Computed values

r2SCAN ΔSCF on r2SCAN+rVV10 geometries run on bare (010) surface of NiSi (space group Pnma, b < a and b < c), surface Ni atom (bonded to 4 Si, and to Cl of the adsorbate; 0.2 Å above the adsorbate-free surface's top heavy atom) beside intact adsorbed AlCl3, θ = 0.89 nm⁻² (remark: its lab check passed, but had no case like this; the thin slab distorts; the surface is metastable, as it has a lower form; its calibration, in a metal, may not carry over) finished: E_B(Ni 2p3/2) (E_F = 0, calibrated to one experimental line) = 852.90 eV
PBEsol ΔSCF on r2SCAN+rVV10 geometries run on bare NiAl(110) surface, surface Ni atom (bonded to 6 Al and 4 Ni, and to Si of the adsorbate; 0.1 Å below the adsorbate-free surface's top heavy atom) beside reacted SiMe2Cl2 (split into C2H6ClSi (on Al and Ni) and Cl (on Al and Ni)), θ = 1.08 nm⁻² (remark: its lab check passed, but had no case like this; other products may be lower) finished: E_B(Ni 2p3/2) (E_F = 0, calibrated to one experimental line) = 853.33 eV, Ni 2p3/2 chemical shift referenced to the substrate's own Ni 2p3/2 line = 0.46 eV